Simulation summary

## P21/c Hf0.5Zr0.5O2 with 3.12% of the cations replaced by Ga and 3.12% by Ta, σ = 0, single SQS configuration, Hf15Zr15GaTaO64
r2SCAN+rVV10 results
average Born effective charge of Ga: 3.69 e
average Born effective charge of Hf: 5.19 e
average Born effective charge of Zr: 5.26 e
average Born effective charge of Ta: 6.22 e
average Born effective charge of O: -2.60 e

## polar orthorhombic (Pca21) ZrO2 with Ga on 6.25% of the cation sites and compensating vacancies on 1.56% of the O sites, (111) film, in-plane biaxial strain +3%, a single quasi-random Zr30Ga2O63 configuration
r2SCAN+rVV10 results
remark: the polar phase is strongly distorted
average Born effective charge of Ga: 3.50 e
average Born effective charge of Zr: 5.32 e
average Born effective charge of O: -2.64 e

## wurtzite GaN with B on 20.8% of the cation sites, stress-free, one quasi-random Ga38B10N48 cell
r2SCAN+rVV10 results
average Z*_Born(Ga) for directions perpendicular to c: 2.61 e
average Born effective charge of Ga along the c axis: 2.78 e
average Z*_Born(B) for directions perpendicular to c: 2.42 e
average Born effective charge of B along the c axis: 2.28 e
average Z*_Born(N) for directions perpendicular to c: -2.57 e
average Born effective charge of N along the c axis: -2.68 e

## wz-GaN with a cation-site Sc concentration of 33.3%, (0001) film, in-plane biaxial strain +2%, a single quasi-random Ga32Sc16N48 configuration
r2SCAN+rVV10 results
average Z*_Born(Ga) for directions perpendicular to c: 2.74 e
average Born effective charge of Ga along the c axis: 2.83 e
average Z*_Born(Sc) for directions perpendicular to c: 3.02 e
average Born effective charge of Sc along the c axis: 3.40 e
average Z*_Born(N) for directions perpendicular to c: -2.83 e
average Born effective charge of N along the c axis: -3.02 e

## wurtzite GaN with In on 16.7% of the cation sites, (0001) film at +2% biaxial strain, one quasi-random Ga40In8N48 cell
r2SCAN+rVV10 results
average Z*_Born(Ga) for directions perpendicular to c: 2.70 e
average Born effective charge of Ga along the c axis: 2.79 e
average Z*_Born(In) for directions perpendicular to c: 2.78 e
average Born effective charge of In along the c axis: 2.99 e
average Z*_Born(N) for directions perpendicular to c: -2.71 e
average Born effective charge of N along the c axis: -2.83 e

## Hf0.5Zr0.5O2 in the tetragonal P42/nmc structure with Ga replacing 6.25% of the cations, charge-balanced by vacancies on 1.56% of the O sites, lattice-matched to the polar phase's (001) plane under -1% biaxial strain, own minimum-energy orientation, cation disorder from a single Hf15Zr15Ga2O63 SQS
r2SCAN+rVV10 results
average Born effective charge of Ga: 3.30 e
average Born effective charge of Hf: 5.25 e
average Born effective charge of Zr: 5.37 e
average Born effective charge of O: -2.63 e

## wurtzite GaN with B on 4.17% of the cation sites, (0001) film at +3% biaxial strain, one quasi-random Ga46B2N48 cell
r2SCAN+rVV10 results
average Z*_Born(Ga) for directions perpendicular to c: 2.67 e
average Born effective charge of Ga along the c axis: 2.79 e
average Z*_Born(B) for directions perpendicular to c: 2.47 e
average Born effective charge of B along the c axis: 2.35 e
average Z*_Born(N) for directions perpendicular to c: -2.66 e
average Born effective charge of N along the c axis: -2.77 e

## wurtzite GaN co-doped with Zn (12.5% of cation sites) and Mo (4.17% of cation sites), σ = 0, single SQS configuration, Ga40Zn6Mo2N48
r2SCAN+rVV10 results
average Z*_Born(Ga) for directions perpendicular to c: 2.71 e
average Born effective charge of Ga along the c axis: 2.83 e
average Z*_Born(Zn) for directions perpendicular to c: 1.94 e
average Born effective charge of Zn along the c axis: 2.11 e
average Z*_Born(Mo) for directions perpendicular to c: 3.33 e
average Born effective charge of Mo along the c axis: 4.33 e

## wurtzite GaN co-doped with Zn (8.33% of cation sites) and Si (8.33% of cation sites), (0001) film, in-plane biaxial strain +2%, a single quasi-random Ga40Zn4Si4N48 configuration
r2SCAN+rVV10 results
average Z*_Born(Ga) for directions perpendicular to c: 2.68 e
average Born effective charge of Ga along the c axis: 2.79 e
average Z*_Born(Zn) for directions perpendicular to c: 1.92 e
average Born effective charge of Zn along the c axis: 2.03 e
average Z*_Born(Si) for directions perpendicular to c: 3.17 e
average Born effective charge of Si along the c axis: 3.27 e

## wurtzite GaN co-doped with Zn (8.33% of cation sites) and Hf (8.33% of cation sites), (0001) film, in-plane biaxial strain -2%, a single quasi-random Ga40Zn4Hf4N48 configuration
r2SCAN+rVV10 results
average Z*_Born(Ga) for directions perpendicular to c: 2.64 e
average Born effective charge of Ga along the c axis: 2.79 e
average Z*_Born(Zn) for directions perpendicular to c: 1.86 e
average Born effective charge of Zn along the c axis: 2.08 e
average Z*_Born(Hf) for directions perpendicular to c: 3.55 e
average Born effective charge of Hf along the c axis: 4.01 e

## hexagonal wurtzite Ga0.75Sc0.25N with compensating cation and N vacancies at sublattice site fractions of 4.17% and 4.17% respectively, σ = 0, single SQS configuration, Ga34Sc12N46
r2SCAN+rVV10 results
average Z*_Born(Ga) for directions perpendicular to c: 2.64 e
average Born effective charge of Ga along the c axis: 2.73 e
average Z*_Born(Sc) for directions perpendicular to c: 3.23 e
average Born effective charge of Sc along the c axis: 3.26 e
average Z*_Born(N) for directions perpendicular to c: -2.80 e
average Born effective charge of N along the c axis: -2.86 e

## wz-GaN with a cation-site Nd concentration of 16.7%, σ = 0, single SQS configuration, Ga40Nd8N48
r2SCAN+rVV10 results
average Z*_Born(Ga) for directions perpendicular to c: 2.70 e
average Born effective charge of Ga along the c axis: 2.79 e
average Z*_Born(Nd) for directions perpendicular to c: 3.48 e
average Born effective charge of Nd along the c axis: 3.72 e
average Z*_Born(N) for directions perpendicular to c: -2.83 e
average Born effective charge of N along the c axis: -2.95 e

## wz-GaN with a cation-site Sc concentration of 25%, (0001) film, in-plane biaxial strain -2%, a single quasi-random Ga36Sc12N48 configuration
r2SCAN+rVV10 results
average Z*_Born(Ga) for directions perpendicular to c: 2.66 e
average Born effective charge of Ga along the c axis: 2.78 e
average Z*_Born(Sc) for directions perpendicular to c: 3.05 e
average Born effective charge of Sc along the c axis: 3.22 e
average Z*_Born(N) for directions perpendicular to c: -2.76 e
average Born effective charge of N along the c axis: -2.89 e

## wz-GaN with a cation-site B concentration of 8.33%, σ = 0, single SQS configuration, Ga44B4N48
r2SCAN+rVV10 results
average Z*_Born(Ga) for directions perpendicular to c: 2.62 e
average Born effective charge of Ga along the c axis: 2.76 e
average Z*_Born(B) for directions perpendicular to c: 2.37 e
average Born effective charge of B along the c axis: 2.42 e
average Z*_Born(N) for directions perpendicular to c: -2.60 e
average Born effective charge of N along the c axis: -2.73 e

## wurtzite GaN with La on 8.33% of the cation sites, (0001) film at +2% biaxial strain, one quasi-random Ga44La4N48 cell
r2SCAN+rVV10 results
average Z*_Born(Ga) for directions perpendicular to c: 2.70 e
average Born effective charge of Ga along the c axis: 2.79 e
average Z*_Born(La) for directions perpendicular to c: 3.84 e
average Born effective charge of La along the c axis: 4.02 e
average Z*_Born(N) for directions perpendicular to c: -2.79 e
average Born effective charge of N along the c axis: -2.89 e

## hexagonal wurtzite Ga0.75Sc0.25N with compensating cation and N vacancies at sublattice site fractions of 2.08% and 2.08% respectively, σ = 0, single SQS configuration, Ga35Sc12N47
r2SCAN+rVV10 results
average Z*_Born(Ga) for directions perpendicular to c: 2.67 e
average Born effective charge of Ga along the c axis: 2.75 e
average Z*_Born(Sc) for directions perpendicular to c: 3.02 e
average Born effective charge of Sc along the c axis: 3.27 e
average Z*_Born(N) for directions perpendicular to c: -2.76 e
average Born effective charge of N along the c axis: -2.89 e

## wurtzite GaN with Sc on 45.8% of the cation sites, stress-free, one quasi-random Ga26Sc22N48 cell
r2SCAN+rVV10 results
average Z*_Born(Ga) for directions perpendicular to c: 2.75 e
average Born effective charge of Ga along the c axis: 2.85 e
average Z*_Born(Sc) for directions perpendicular to c: 3.05 e
average Born effective charge of Sc along the c axis: 3.29 e
average Z*_Born(N) for directions perpendicular to c: -2.89 e
average Born effective charge of N along the c axis: -3.05 e

## wurtzite GaN with Zn on 4.17% of the cation sites and Hf on 4.17% of the cation sites, stress-free, one quasi-random Ga44Zn2Hf2N48 cell
r2SCAN+rVV10 results
average Z*_Born(Ga) for directions perpendicular to c: 2.65 e
average Born effective charge of Ga along the c axis: 2.79 e
average Z*_Born(Zn) for directions perpendicular to c: 1.90 e
average Born effective charge of Zn along the c axis: 1.99 e
average Z*_Born(Hf) for directions perpendicular to c: 3.38 e
average Born effective charge of Hf along the c axis: 3.95 e

## hexagonal wurtzite GaN with compensating cation and N vacancies at sublattice site fractions of 4.17% and 4.17% respectively, fully relaxed Ga46N46 supercell
r2SCAN+rVV10 results
average Z*_Born(Ga) for directions perpendicular to c: 2.61 e
average Born effective charge of Ga along the c axis: 2.69 e
average Z*_Born(N) for directions perpendicular to c: -2.61 e
average Born effective charge of N along the c axis: -2.69 e

## wurtzite GaN with Fe on 25% of the cation sites, stress-free, one quasi-random Ga36Fe12N48 cell
r2SCAN+rVV10 results
remark: the gap is narrow, which makes responses unsure; an electronic state is unsure
average Z*_Born(Ga) for directions perpendicular to c: 2.73 e
average Born effective charge of Ga along the c axis: 2.86 e
average Z*_Born(Fe) for directions perpendicular to c: 2.45 e
average Born effective charge of Fe along the c axis: 2.72 e
average Z*_Born(N) for directions perpendicular to c: -2.66 e
average Born effective charge of N along the c axis: -2.82 e

## wurtzite GaN co-doped with Sr (4.17% of cation sites) and Hf (4.17% of cation sites), σ = 0, single SQS configuration, Ga44Sr2Hf2N48
r2SCAN+rVV10 results
average Z*_Born(Ga) for directions perpendicular to c: 2.66 e
average Born effective charge of Ga along the c axis: 2.79 e
average Z*_Born(Sr) for directions perpendicular to c: 2.30 e
average Born effective charge of Sr along the c axis: 2.41 e
average Z*_Born(Hf) for directions perpendicular to c: 3.49 e
average Born effective charge of Hf along the c axis: 4.08 e